Simulation summary

Within HISS + transition-state theory with r2SCAN prefactors, O-vacancy defect in a-InGaZnO4 cooled at 270 K ps⁻¹ (168-atom cell, configuration 4) (remark: a learned potential made the glass; not checked against measurements; corrected for the glass's own relaxation) is found to have a diffusion activation energy of the defect (charge state +2, 100–400 °C) of 1.88 eV and a common logarithm of the pre-exponential diffusion constant D₀ in cm² s⁻¹, charge state +2, 100 to 400 °C of -0.9.